Relaxed structures from a DFT study of the gas-phase silylation Co(CH2CHCH2)(CO)3 + Si2Cl6 → Co(SiCl3)(CO)3 + SiCl3CH2CHCH2

They can include metastable forms and fragments. Learned potentials proposed many of the starting structures.

A free molecule (3 C, 3 Cl, 1 Co, 3 O and 1 Si atoms, singlet), relaxed in ωB97X-D3(BJ):
11
pbc="F F F"
Co 0.048 0.401 -0.363
C -1.265 1.166 0.554
O -2.03 1.713 1.2
C 0.134 1.579 -1.749
O 0.183 2.298 -2.626
C 1.776 0.325 0.03
O 2.87 0.358 0.353
Cl -0.729 -1.827 -1.3
Si -0.274 -1.437 0.714
Cl -1.898 -1.862 1.861
Cl 1.186 -2.713 1.327

A free molecule (3 C, 3 Cl, 1 Co, 3 O and 1 Si atoms, triplet), relaxed in ωB97X-D3(BJ):
11
pbc="F F F"
Co 0.165 0.144 1.061
C 1.525 -1.152 1.191
O 2.319 -1.957 1.121
C -0.631 1.85 1.126
O -1.137 2.857 1.018
C -1.366 -0.958 1.005
O -2.275 -1.614 0.842
Cl 1.912 1.312 -1.865
Si 0.298 0.187 -1.221
Cl 0.539 -1.669 -2.106
Cl -1.349 1.002 -2.172

The products' complex (6 C, 6 Cl, 1 Co, 5 H, 3 O and 2 Si atoms, singlet), relaxed in ωB97X-D3(BJ):
23
pbc="F F F"
Co 1.016 0.065 1.038
C 0.32 1.331 -0.493
H -0.173 2.214 -0.076
H 1.151 1.53 -1.171
C -0.36 0.117 -0.564
H -0.035 -0.594 -1.33
C -1.802 -0.07 -0.152
H -2.097 0.614 0.66
H -1.989 -1.099 0.197
C 0.64 -1.483 1.829
O 0.373 -2.45 2.368
C 0.062 1.043 2.241
O -0.518 1.657 3
C 2.582 0.891 1.346
O 3.561 1.435 1.546
Cl 2.975 -0.309 -1.941
Si 2.252 -1.27 -0.273
Cl 1.271 -2.923 -1.018
Cl 3.896 -2.044 0.683
Si -2.955 0.244 -1.573
Cl -4.868 -0.137 -1.008
Cl -2.824 2.184 -2.164
Cl -2.477 -0.948 -3.144
